Calculated properties

1. bulk crystalline AlF$_3$ (space group R-3c), etch reaction AlF3(s) + 3 NH3(g) → Al(NH2)3(g) + 3 HF(g): ωB97M-V//r²SCAN+rVV10 (remark: only r2SCAN+rVV10 has a lab check's verdict) overall energy of reaction per atom etched 6.19 eV
2. fluorinated α-Al$_2$O$_3$(0001) with 15.3 F/nm², reaction Al* + 3 F* + THF(g) → Al vacancy + AlF3(THF)(g) at a top Al atom (originally bonded to 3 O and 3 F), cell area 1.37 nm²: ωB97M-V//r²SCAN+rVV10 (remark: not checked against measurements) overall energy of reaction per atom etched 2.92 eV
3. ZrF$_4$ (β polymorph), ($\bar{1}$11) surface, reaction Zr* + 4 F* + 2 SiCl4(g) → Zr vacancy + ZrF2Cl2(g) + 2 SiFCl3(g) at a top Zr atom (originally bonded to 6 F), cell area 1.80 nm²: ωB97M-V//r²SCAN+rVV10 (remark: r2SCAN+rVV10 missed its lab check on which materials etch) overall energy of reaction per atom etched 2.13 eV
4. bulk crystalline LaF$_3$ (space group P-3c1), etch reaction LaF3(s) + TMEDA(g) → LaF3(TMEDA)(g) (TMEDA = tetramethylethylenediamine): HSE06-D3(BJ)//r²SCAN+rVV10 (remark: only r2SCAN+rVV10 has a lab check's verdict) overall energy of reaction per atom etched 2.64 eV
5. bare bixbyite In$_2$O$_3$(111) surface, reaction In* + 3 HCl(g) + CH3CN(g) → In vacancy holding 3 H + InCl3(CH3CN)(g) at a top In atom (originally bonded to 5 O), cell area 1.78 nm²: rev-vdW-DF2//r²SCAN+rVV10 (remark: not checked against measurements; the last uptake includes an O atom's return to its site) overall energy of reaction per atom etched -2.09 eV
6. δ-phase ZnCl$_2$(100), reaction Zn* + 2 Cl* + en(g) → Zn vacancy + ZnCl2(en)(g) (en = ethylenediamine) at a top Zn atom (originally bonded to 4 Cl), cell area 1.82 nm²: RPBE//r²SCAN+rVV10 (remark: not checked against measurements) overall energy of reaction per atom etched 0.08 eV
7. CuCl (110), reaction Cu* + Cl* + CNCH3(g) → Cu vacancy + CuCl(CNCH3)(g) at a top Cu atom (originally bonded to 3 Cl), cell area 1.60 nm²: r²SCAN+rVV10 (remark: not checked against measurements; the whole slab distorted, so it may not be the real surface) overall energy of reaction per atom etched 0.49 eV
8. bulk crystalline HfF$_4$ (space group C2/c), etch reaction HfF4(s) + 4 CH3OH(g) → Hf(OCH3)4(g) + 4 HF(g): rev-vdW-DF2//r²SCAN+rVV10 (remark: only r2SCAN+rVV10 has a lab check's verdict) overall energy of reaction per atom etched 3.75 eV